DFT results

| Formula | Space group | Case | Method | Result |
|---|---|---|---|---|
| tetragonal NbNi2Si4Ta | P4mm | - | DFT-PBEsol | net magnetization 0.05 μB/atom |
| (100)-oriented monoclinic Al8Mo2W surface | C2/m | 9.0 Å thick layer | DFT (r2SCAN) | theoretical E_gap 0.00 eV |
| (110)-oriented cubic MgPdRhSc surface | F-43m | 8.9 Å thick layer | PET-MAD-S 1.6 (machine-learned potential) | γ_surf 1.54 J/m^2 |
| tetragonal KTe2Tl | I4/mcm | - | DFT (LDA) | average volume per atom 31.5 Å3/atom |